DFT results

compound; space group; functional; magnetic moment [μB/atom]
H2CoO2; C2/m; rVV10; 0.00